DFT results

According to r2SCAN+rVV10, wurtzite Al0.75Sc0.25N with 8.33% La on the cation sublattice ((0001) thin film under +1% biaxial strain, one quasirandom Al32Sc12La4N48 supercell) has a volume per cation site of 24.13 Å³, a c/a ratio of 1.516, a mean internal parameter u of 0.3980 and a mean in-plane stress (positive if tensile) of 2.8 GPa.

According to r2SCAN+rVV10, polar Pca2₁ orthorhombic ZrO2 (biaxial strain 0% in the (111) film plane, domain-wall-free switching along the path that swaps polar and spacer layers) has a volume per cation site (at the transition state) of 33.95 Å³ and a computed band gap (at the transition state) of 4.69 eV.

At the r2SCAN+rVV10 level, layered hexagonal (held flat) Al0.67Sc0.33N with Si on 6.25% of the cation sites and compensating vacancies on 2.08% of the cation sites (stress-free, one quasi-random Al28Sc16Si3N48 cell) shows a volume per cation site of 21.67 Å³ and a c/a ratio of 1.261.

According to r2SCAN+rVV10, Pca2_1 Hf0.5Zr0.5O2:(Y,Sc) with 3.12% Y and 3.12% Sc on the cation sublattice and 1.56% charge-compensating V_O on the O sublattice (fully relaxed, single Hf15Zr15YScO63 SQS) has a volume per cation site of 33.71 Å³ and a mean polar displacement of the anions from their fluorite sites of 0.272 Å.

According to r2SCAN+rVV10, Ge-substituted wurtzite GaN (cation-site fraction 12.5%) with compensating cation vacancies (cation-site fraction 4.17%) (zero stress, one Ga40Ge6N48 SQS supercell, best unconstrained minimum-energy path found for switching 48 f.u.) has a volume per cation site (at the transition state) of 22.97 Å³, a c/a ratio (at the transition state) of 1.642 and a computed band gap (at the transition state) of 1.24 eV.

According to r2SCAN+rVV10, wurtzite GaN with 25% Dy on the cation sublattice (zero stress, one Ga36Dy12N48 SQS supercell, best unconstrained minimum-energy path found for switching 48 f.u.) (remark: 4f levels left out) has a volume per cation site (at the transition state) of 26.17 Å³, a c/a ratio (at the transition state) of 1.604 and a computed band gap (at the transition state) of 1.84 eV.

At the r2SCAN+rVV10 level, AlN with dual cation substitution by Mg (16.7%) and Ti (16.7%) in the layered-hexagonal (h-BN-type) phase, layers held planar (fully relaxed, single Al32Mg8Ti8N48 SQS) shows a volume per cation site of 20.52 Å³ and a c/a ratio of 1.243.

At the r2SCAN+rVV10 level, wurtzite GaN with Er on 8.33% of the cation sites (stress-free, one quasi-random Ga44Er4N48 cell, uniform polarization reversal through the layered hexagonal structure) (remark: 4f levels left out) shows a volume per cation site (at the transition state) of 22.99 Å³, a c/a ratio (at the transition state) of 1.399 and a computed band gap (at the transition state) of 1.77 eV.

At the r2SCAN+rVV10 level, wurtzite AlN with 33.3% Dy on the cation sublattice (zero stress, one Al32Dy16N48 SQS supercell, best unconstrained minimum-energy path found for switching 48 f.u.) (remark: 4f levels left out) shows a volume per cation site (at the transition state) of 25.61 Å³, a c/a ratio (at the transition state) of 1.600 and a computed band gap (at the transition state) of 2.91 eV.

According to r2SCAN+rVV10, wurtzite GaN co-doped with Zn (25% of cation sites) and Nb (12.5% of cation sites) (zero stress, one Ga30Zn12Nb6N48 SQS supercell, best unconstrained minimum-energy path found for switching 48 f.u.) has a volume per cation site (at the transition state) of 24.13 Å³, a c/a ratio (at the transition state) of 1.630 and a computed band gap (at the transition state) of 1.29 eV.

According to r2SCAN+rVV10, wurtzite AlN with 25% Nd on the cation sublattice (fully relaxed, single Al36Nd12N48 SQS) has a volume per cation site of 24.69 Å³, a c/a ratio of 1.587 and a mean internal parameter u of 0.3853.

At the r2SCAN+rVV10 level, wurtzite GaN with Er on 50% of the cation sites (stress-free, one quasi-random Ga24Er24N48 cell) shows a volume per cation site of 28.09 Å³, a c/a ratio of 1.484 and a mean internal parameter u of 0.4040.

At the r2SCAN+rVV10 level, cadmium-doped zinc blende ZnO, 25 at.% on the cation sublattice (fully relaxed, single Zn36Cd12O48 SQS) shows a volume per cation site of 25.28 Å³.

At the r2SCAN+rVV10 level, polar orthorhombic ZrO2 with Ti substituting for 6.25% of the cations ((001) thin film under 0% biaxial strain, one quasirandom Zr30Ti2O64 supercell) shows a volume per cation site of 33.62 Å³, a mean polar displacement of the anions from their fluorite sites of 0.279 Å and a mean in-plane stress (positive if tensile) of 0.0 GPa.

At the r2SCAN+rVV10 level, w-AlN with 25% In on the cation sublattice, ordered as complete columns parallel to c (Al36In12N48 cell relaxed to zero stress, P reversal in 48 f.u., lowest-energy path obtained with no constraints imposed) shows a volume per cation site (at the transition state) of 23.49 Å³, a c/a ratio (at the transition state) of 1.622 and a computed band gap (at the transition state) of 2.68 eV.

According to r2SCAN+rVV10, cation-deficient rocksalt Al0.67Sc0.33N with 18.8% Si and 6.25% compensating vacancies on the cation sublattice (fully relaxed, single Al20Sc16Si9N48 SQS) has a volume per cation site of 18.69 Å³.

At the r2SCAN+rVV10 level, the antipolar Pbca phase of Hf0.5Zr0.5O2 with 12.5% of the cations replaced by La, another 6.25% by Ge and 3.12% of the O atoms removed for charge compensation (fully relaxed, single Hf13Zr13La4Ge2O62 SQS) shows a volume per cation site of 34.45 Å³.

According to r2SCAN+rVV10, Pca2₁ ZrO2 with 6.25% Er on cation sites, compensated by vacancies on 1.56% of O sites ((001) thin film under 0% biaxial strain, one quasirandom Zr30Er2O63 supercell) has a volume per cation site of 34.22 Å³, a mean polar displacement of the anions from their fluorite sites of 0.270 Å and a mean in-plane stress (positive if tensile) of 0.0 GPa.

At the r2SCAN+rVV10 level, Zr-substituted wurtzite Al0.75Sc0.25N (cation-site fraction 18.8%) with compensating cation vacancies (cation-site fraction 6.25%) (fully relaxed, single Al24Sc12Zr9N48 SQS) shows a volume per cation site of 23.73 Å³, a c/a ratio of 1.366 and a mean internal parameter u of 0.4459.

At the r2SCAN+rVV10 level, wurtzite GaN co-doped with Ca (8.33% of cation sites) and Si (8.33% of cation sites) (fully relaxed, single Ga40Ca4Si4N48 SQS) shows a volume per cation site of 23.12 Å³, a c/a ratio of 1.628 and a mean internal parameter u of 0.3769.

At the r2SCAN+rVV10 level, Pca2₁ Hf0.5Zr0.5O2 with 6.25% Y on cation sites, compensated by vacancies on 1.56% of O sites ((111) film with ε_xx = ε_yy = -2% in the film plane, one Hf15Zr15Y2O63 SQS supercell, homogeneous reversal via space group Pbcm, O atoms traversing the cation planes) shows a volume per cation site (at the transition state) of 32.57 Å³ and a computed band gap (at the transition state) of 3.81 eV.

According to r2SCAN+rVV10, indium-doped zinc blende AlN, 41.7 at.% on the cation sublattice (fully relaxed, single Al28In20N48 SQS) has a volume per cation site of 24.57 Å³.

According to r2SCAN+rVV10, cation-codoped polar orthorhombic HfO2 containing Lu (6.25% of cation sites) and Nb (6.25% of cation sites) (fully relaxed, single Hf28Lu2Nb2O64 SQS) has a volume per cation site of 33.19 Å³ and a mean polar displacement of the anions from their fluorite sites of 0.286 Å.

At the r2SCAN+rVV10 level, h-BN-like AlN with 41.7% Sc substitution on the cation sublattice, layers constrained to be planar (wz (0001) in-plane lattice, ε_∥ = -3%, 1 SQS, Al28Sc20N48) shows a volume per cation site of 20.66 Å³, a c/a ratio of 1.444 and a mean in-plane stress (positive if tensile) of -43.5 GPa.

At the r2SCAN+rVV10 level, B1-phase AlN with Dy occupying 16.7% of cation sites (fully relaxed, single Al40Dy8N48 SQS) shows a volume per cation site of 19.03 Å³.

According to r2SCAN+rVV10, Pca2₁ HfO2 with 6.25% Bi on cation sites, compensated by vacancies on 1.56% of O sites (zero stress, single Hf30Bi2O63 SQS, homogeneous polarization switching via the tetragonal phase) (remark: the tetragonal structure is distorted) has a volume per cation site (at the transition state) of 33.75 Å³ and a computed band gap (at the transition state) of 2.97 eV.

At the r2SCAN+rVV10 level, wurtzite AlN with 16.7% Gd on the cation sublattice ((0001) thin film under +2% biaxial strain, one quasirandom Al40Gd8N48 supercell) shows a volume per cation site of 23.59 Å³, a c/a ratio of 1.527, a mean internal parameter u of 0.3923 and a mean in-plane stress (positive if tensile) of 6.8 GPa.

At the r2SCAN+rVV10 level, wurtzite Al0.75Sc0.25N with 25% Ga on the cation sublattice (zero stress, one Al24Sc12Ga12N48 SQS supercell, coherent switching path through the planar layered-hexagonal structure) shows a volume per cation site (at the transition state) of 21.80 Å³, a c/a ratio (at the transition state) of 1.279 and a computed band gap (at the transition state) of 2.35 eV.

At the r2SCAN+rVV10 level, cation-deficient rocksalt GaN with 6.25% Ge and 2.08% compensating vacancies on the cation sublattice (fully relaxed, single Ga44Ge3N48 SQS) shows a volume per cation site of 18.61 Å³.

According to r2SCAN+rVV10, tetragonal (P42/nmc) HfO2 with Gd on 12.5% of the cation sites and Ta on 12.5% of the cation sites (stress-free, one quasi-random Hf24Gd4Ta4O64 cell) has a volume per cation site of 33.69 Å³.

According to r2SCAN+rVV10, ZrO2:Ba (3.12 cat%) in the monoclinic P21/c phase with compensating V_O on 1.56% of sites (lattice-matched to the polar phase's (111) plane under +1% biaxial strain, own minimum-energy orientation, cation disorder from a single Zr31BaO63 SQS) has a volume per cation site of 33.81 Å³ and a mean in-plane stress (positive if tensile) of -4.5 GPa.

According to r2SCAN+rVV10, Y-doped antipolar orthorhombic Pbca ZrO2 with 6.25% Y on the cation sites and 1.56% charge-compensating O vacancies on the O sites (lattice-matched to the polar phase's (111) plane under -1% biaxial strain, own minimum-energy orientation, cation disorder from a single Zr30Y2O63 SQS) has a volume per cation site of 33.68 Å³ and a mean in-plane stress (positive if tensile) of -3.4 GPa.